Computed values

Ga2S3 (digallium trisulfide) (space group Fddd) by DFT-LDA => calculated band gap 0.64 eV; vs experiment: Ga2S3 (Cc): band gap = 3.4 eV
Br3H2IIn2 (space group P3m1), in the unit cell of Sc2H2IBr3 by SG4 => density of states within about 0.2 eV of the Fermi level 0.181 states/eV per atom